First-principles data

crystal	symmetry	system	observed	functional	remark	formation enthalpy [eV/atom]
Co<sub>4</sub>GaGe<sub>3</sub>	R3, no. 146	-	-	r²SCAN	doubtful: it includes the strain energy of another functional's geometry	-0.11
Tb2PdNi2	P4/mbm	-	-	PBE	-	-0.56
Al4Se3S	P3m1	-	-	r²SCAN+D3(BJ)	doubtful: it includes the strain energy of another functional's geometry	-0.87
erbium tantalate	I-4m2, no. 119	-	-	PBEsol	-	-3.14
Mo3ReSe8	Pmm2, orthorhombic	-	-	rSCAN	doubtful: it includes the strain energy of another functional's geometry	-0.61
Ga<sub>3</sub>PAs<sub>2</sub>	Imm2, no. 44	-	-	PET-OMAD-S (machine-learned potential)	-	-0.34
Sb2OS2	P4/nmm	-	-	PBE+D4	-	-0.63
Fe<sub>2</sub>CoNi	P2/m, no. 10	-	-	PBEsol	-	0.04
Ga<sub>3</sub>BP<sub>4</sub>	R3m, no. 160	-	-	MACE-MPA-0+D3(BJ) (machine-learned potential)	-	-0.21
TiReS<sub>2</sub>Se<sub>2</sub>	-	isolated sheet	-	PET-OMat-S (machine-learned potential)	-	-0.79
Fe<sub>3</sub>GaN	Pm-3m, no. 221	-	-	RPBE	doubtful: a missing or small moment may come from starting with too little spin, or none	-0.02
W<sub>4</sub>Se<sub>7</sub>Te	Cm, no. 8	-	-	PET-OMat-S+D3(BJ) (machine-learned potential)	-	-0.49
Cs<sub>2</sub>PtGe<sub>2</sub>	P-3m1, no. 164	-	-	MS2	-	-0.02
LiBe<sub>2</sub>CdGe	P4/nmm, no. 129	-	-	PET-OMAD-S (machine-learned potential)	-	0.23
Sn<sub>2</sub>ZrTiO<sub>6</sub>	Pmm2, no. 25	-	-	r²SCAN	doubtful: it includes the strain energy of another functional's geometry	-2.56
TaVC<sub>2</sub>	P-6m2, no. 187	-	-	PET-OMAD-S (machine-learned potential)	-	-0.49
NaLi6BiO6	R-3m	-	-	MACE-MPA-0 (machine-learned potential)	-	-1.77
Ba<sub>2</sub>ZrRuO<sub>6</sub>	P4/mmm, no. 123	-	-	PBEsol	not the ground state	-2.61
Ge<sub>2</sub>Al<sub>2</sub>O<sub>5</sub>	P-3m1, no. 164	-	-	LDA	-	-2.00
Re2AgGa	P4/mmm	-	-	PBEsol	-	0.63
GaAl<sub>7</sub>	R-3m, no. 166	-	-	LDA	-	0.00
CoAl<sub>4</sub>	Ccce, no. 68	-	CoAl4 (γ): formation enthalpy -161 kJ/mol	PET-OMat-S (machine-learned potential)	-	-0.09
TaW	I4<sub>1</sub>/amd, no. 141	-	-	MACE-MPA-0 (machine-learned potential)	-	-0.08
Zr<sub>3</sub>Ta<sub>3</sub>Ga<sub>4</sub>	Amm2, no. 38	-	-	vdW-DF-cx	doubtful: it includes the strain energy of another functional's geometry	-0.36
HgZnO<sub>2</sub>	P3m1, no. 156	-	-	r²SCAN	-	-0.88
PbC2SiO8	P3m1	-	-	PBE	doubtful: it includes the strain energy of another functional's geometry	-0.71
Mo3Ni2Si10	I4/mmm	-	-	PBE	-	-0.20
CsRbGeI<sub>6</sub>	F-43m, no. 216	-	-	r²SCAN	doubtful: it includes the strain energy of another functional's geometry	-1.06
Pb<sub>3</sub>Si<sub>5</sub>	R3m, no. 160	-	-	r²SCAN	doubtful: it includes the strain energy of another functional's geometry	0.39
YGa2N3	P21/m	-	-	PET-OMat-S (machine-learned potential)	-	-0.61
RbTlBi2O4	C2	-	-	SevenNet-0+D3(BJ) (machine-learned potential)	-	-1.24
PdCo<sub>7</sub>	Fmmm, no. 69	-	-	PBEsol	-	0.06